DFT results

| Compound | Space group | System | Theory | Remark | Specific surface energy [J m⁻²] |
|---|---|---|---|---|---|
| hexagonal LaIrSb(10-10) | P-62m, #189 | 6.5 Å film | MACE-MPA-0 (machine-learned potential) | - | 0.91 |
| tetragonal Sc2Zn2Sn(100) | P4/mbm, #127 | 6.8 Å film | GGA-PBEsol | - | 1.32 |
| Y2TeS | P63/mmc | (11-20) surface, 8.0 Å film | r²SCAN | - | 0.99 |
| CaY2Se4 | Imma | (110) surface, 14.5 Å film | WC | doubtful: it includes the strain energy of another functional's geometry | 0.44 |
| orthorhombic V3AsN(110) | Cmcm, #63 | 5.9 Å film | r²SCAN | - | 1.91 |
| TiGa2F8 | C2/m | (010) surface, 3.4 Å film | HSE | - | 0.69 |
| YFe2Ge2 | I4/mmm | (100) surface, 5.9 Å film | optB88-vdW | doubtful: it includes the strain energy of another functional's geometry | 1.93 |
| LiAuC2 | P-6m2 | (11-20) surface, 5.6 Å film | PET-OMat-S (machine-learned potential) | - | 0.21 |
| CaCuPtGe2 | I-4m2 | (100) surface, 4.2 Å film | r2SCAN+SOC | doubtful: it includes the strain energy of another functional's geometry | 0.92 |
| tetragonal BaLa3(110) | P4/mmm, #123 | 13.1 Å film | HSE | doubtful: it includes the strain energy of another functional's geometry | 0.53 |
| orthorhombic PbVO3Cl(001) | Pnma, #62 | 10.7 Å film | GGA-PBEsol | - | 0.20 |
| L12 Fe3Ga(311) | Pm-3m, #221 | 5.4 Å film | HSE | doubtful: it includes the strain energy of another functional's geometry | 1.90 |